Calculated properties

ordered Ga0.875Al0.125P [F-43m, no. 216], Ni_{Al}; the study of a defect (r2SCAN, against HSE06's band edges); defect formation energy E_f (E_F at midgap, most favorable chemical potentials): 1.29 eV; defect formation energy at mid-gap on the lowest-energy site under the most favorable growth conditions: 1.29 eV
chalcopyrite magnesium germanium arsenide, Fe_{Ge}; the study of a defect (r2SCAN, against HSE06's band edges); defect formation energy E_f (E_F at midgap, most favorable chemical potentials): 1.24 eV